AM05+SOC run on Al3Cu3Ir2 in P3m1, +1.5% biaxial strain in the (0001) plane, other dimensions held finished: calculated Eg = 0.0 eV
r2SCAN+D3(BJ) run on HRhS2 in Pmn21 finished: calculated Eg = 0.5 eV